Computed values

wurtzite AlN [P63mc], Ru on Al's site, charge -1, spin 1, about C3v symmetry, nucleus: Al with 4 N at 1.85 to 1.92 Å, 2.92 Å from the atom with the most spin, mean of 3 alike by HSE06 hybrid DFT (remark: the ground state is unsure; the isotropic part lacks core polarization) -> principal ²⁷Al hyperfine coupling of smallest magnitude 0.56 MHz, intermediate-magnitude principal value of the ²⁷Al hyperfine tensor -1.62 MHz, aluminum-27 A-tensor principal value with the largest magnitude -1.75 MHz